{"formula": "Na2CN2", "sg": "#12", "case": "(010) surface, 4.9-Å-thick slab", "xc": "HISS", "CBM depth below vacuum [eV]": 1.17}
{"formula": "GaAl3BAs5", "sg": "#160", "case": "(11-20) surface, 7.8-Å-thick slab", "xc": "HSEsol", "CBM depth below vacuum [eV]": 4.12}
{"formula": "strontium lead telluride (SrPb2Te3)", "sg": "#164", "case": "(11-20) surface, 9.2-Å-thick slab", "xc": "HSE06 hybrid DFT", "CBM depth below vacuum [eV]": 2.93}
{"formula": "NbGaF6", "case": "(001) film, about 13 Å thick (on the ordered crystal's own axes)", "xc": "HSE06 hybrid DFT", "CBM depth below vacuum [eV]": 4.11}